According to RPBE on r2SCAN geometries, one impact of a neutral 25 eV Ar atom on clean W(110) dosed with 14.2 F atoms per nm² (incident along the normal, aimed at a point 0.1 Å from the middle of the widest gap between the top atoms, on a line that passes 1.92 Å from F 1.6 Å above the top and 1.74 Å from F 1.2 Å above the top, slab at 0 K, at the moment of the greatest force on the projectile) (remark: not checked against measurements; one trajectory, not a mean) has an E_pot relative to the resting slab plus the isolated projectile of 17.98 eV.